We ran HSE06 on r2SCAN geometries on a Ga atom (bonded to 5 O; to 4 O without the defect; 3.77 Å from the defect) at an O vacancy (charge 0; the missing O was bonded to 2 Ga and 1 Zn; nearest metals Ga at 1.5 Å, Ga at 1.6 Å, Zn at 2.3 Å, Zn at 3.3 Å and Ga at 3.6 Å) in amorphous oxide of Ga and Zn in the atomic ratio 1:1 (remark: such values missed their lab check; a learned potential made the glass) and found that its quadrupole coupling C_Q of ⁷¹Ga is -18.9 MHz.